- PdCo2IrGe2 (P-6m2): SCAN net spin moment 0.51 μ_B/atom